Density: calculated and measured

### Ho7PtI12 (R-3)
| source | value | notes |
|---|---|---|
| r2SCAN+rVV10 | 6.68 g/cm³ | calculated |
| expt. | 6.452 g/cm³ | single crystal, 293 K, X-ray density, single-crystal X-ray diffraction |

### kermesite (Sb2OS2)
| source | value | notes |
|---|---|---|
| r2SCAN+D3(BJ) | 4.865 g/cm³ | calculated |
| r2SCAN+D4 | 4.78 g/cm³ | calculated |
| DFT-PBE | 4.39 g/cm³ | calculated |
| r2SCAN+rVV10 | 4.83 g/cm³ | calculated |
| expt. | 4.7 g/cm³ | kermesite |
| expt. | 4.5 g/cm³ | kermesite |
| expt. | 4.68 g/cm³ | kermesite |
| expt. | 4.6 g/cm³ | kermesite, specific gravity of natural mineral |

### NaCl-type TbN
| source | value | notes |
|---|---|---|
| DFT-r2SCAN | 9.59 g/cm³ | calculated |
| DFT-PBE | 9.712 g/cm³ | calculated |
| expt. | 9.55 g/cm³ | cubic, 298 K |

### NaMg(SO4)F·2H2O (P21/m)
| source | value | notes |
|---|---|---|
| DFT-r2SCAN | 2.44 g/cm³ | calculated |
| DFT-HSE06 | 2.38 g/cm³ | calculated |
| expt. | 2.42 g/cm³ | uklonskovite |
| expt. | 2.414 g/cm³ | uklonskovite, calculated from X-ray cell |

### β-Er2Si2O7
| source | value | notes |
|---|---|---|
| DFT-PBE | 5.81 g/cm³ | calculated |
| DFT-PBEsol | 5.924 g/cm³ | calculated |
| DFT-r2SCAN | 5.97 g/cm³ | calculated |
| DFT-HSE06 | 5.95 g/cm³ | calculated |
| expt. | 5.81 g/cm³ | type C (monoclinic), powder, X-ray density |
| expt. | 5.78 g/cm³ | type C (monoclinic), powder, 293 K, pycnometer |

### Bi2Sb (R-3m)
| source | value | notes |
|---|---|---|
| rev-vdW-DF2 | 8.38 g/cm³ | calculated |
| r2SCAN+rVV10 | 8.57 g/cm³ | calculated |
| expt. | 8.886 g/cm³ | 287.15 K, specific gravity of Bi-Sb alloy |

### RbIO3 (R3m)
| source | value | notes |
|---|---|---|
| r2SCAN+rVV10 | 4.8 g/cm³ | calculated |
| DFT-PBE | 4.32 g/cm³ | calculated |
| DFT-HSE06 | 4.48 g/cm³ | calculated |
| DFT-r2SCAN | 4.62 g/cm³ | calculated |
| DFT-PBEsol | 4.842 g/cm³ | calculated |
| HSE06+D3 | 4.82 g/cm³ | calculated |
| expt. | 4.56 g/cm³ | - |
| expt. | 4.471 g/cm³ | 305 K |

### PuOs2 (P63/mmc)
| source | value | notes |
|---|---|---|
| DFT-PBEsol | 19.96 g/cm³ | calculated |
| DFT-r2SCAN | 19.2 g/cm³ | calculated |
| expt. | 19.2 g/cm³ | MgZn2 type, X-ray |